Calculated properties

1. Ge2N2O in Cmc21, -1.2% uniaxial strain along [001]: HSE06@PBE calculated Eg 4.05 eV